DFT results

compound, symmetry, system, method, remark, result
ZrSnTe4, Cmc21, -, hybrid DFT (HSE06), -, calculated band gap energy Eg of the free-standing monolayer 1.21 eV
cubic caesium hexachlorogermanate (Cs2GeCl6), "Fm-3m, cubic", -, r²SCAN+rVV10 with HSE06 band edges, only lower bounds, p-type Fermi-level pinning energy relative to the valence band maximum 0.69 eV; n-type pinning energy below the conduction band minimum -0.57 eV
monoclinic AgInTeSe(110) slab, "Cc, monoclinic", "outermost layer Se, subsurface In, Se and In, from the bulk band edges", r²SCAN+rVV10, -, IP 5.57 eV
MgO, Fm-3m, N on O's site next to interstitial H, hybrid DFT (HSE06), N_O–H_i(+4) may not be converged; shallow levels aren't counted, upper limit of the stable charge-state range 4 e